Within PBEsol, AlAuCs₂H₆ in No. 8 is found to have a bulk modulus of 10 GPa.

NbTi3Si2Ge2 in Pmmm was studied in PBEsol, where its E_form equals -0.5 eV/atom.

Within PBEsol, AlInCuLiTe₄ in No. 82 (+2% uniaxial strain along [110]) is found to have a minimum optical phonon frequency ω_min at the Γ point (imaginary modes negative) of 47.41 cm-1.

Within PBEsol+DMFT, linzhiite (iron disilicide) is found to have a highest long-lived on-site d-electron moment in the paramagnetic (PM) phase of 0.192 Bohr magnetons, a maximum instantaneous local moment of a d shell of 1.573 Bohr magnetons and a quasiparticle mass enhancement of 1.344.

Within HSE06, dimagnesium tricarbide in No. 12 (+1.2% uniaxial strain along [001]) is found to have a minimum optical phonon frequency ω_min at the Γ point (imaginary modes negative) of 234.4 cm-1.

Within PET-OMat-S (machine-learned potential), ordered Sr₀.₅Ca₀.₅LaPd₂As₂ in No. 12 is found to have an isotropic aggregate V_S of 1.972 km/s and a Debye temperature (elastic) of 231.9 K.

Within r2SCAN, ordered Hf₀.₂₅Zr₀.₂₅Ti₀.₅NiGe in No. 6 (remark: doubtful) is found to have an electron effective mass m* of 0.81 mₑ.

Sn₂MnCr₃ in No. 99 was studied in r2SCAN, where its minimum optical phonon frequency ω_min at the Γ point (imaginary modes negative) equals 98.43 cm-1.

AuCd₃Ba₂Ge₄ in No. 21 was studied in vdW-DF3-opt1, where its density of electronic states g(E) within roughly 0.2 eV on either side of the Fermi level equals 0.221 states/eV per atom.

Within PBEsol, RhLaAs in No. 109 (-2.25% biaxial strain in the (001) plane, other dimensions held) is found to have a density of electronic states g(E) within roughly 0.2 eV on either side of the Fermi level of 0.533 states/eV per atom, an energy relative to the unstrained structure of 16.35 meV atom⁻¹ and a mean in-plane normal stress in the tension-positive convention of -5.788 GPa.

Co₂Cr in No. 71 was studied in PET-OMat-S (machine-learned potential), where its volume per atom equals 11 Å³/atom.

Sn₂ZrS₄Se₂ in No. 156 (at 4 GPa) was studied in r²SCAN+D3(BJ), where its minimum optical phonon frequency ω_min at the Γ point (imaginary modes negative) equals 33.26 cm-1.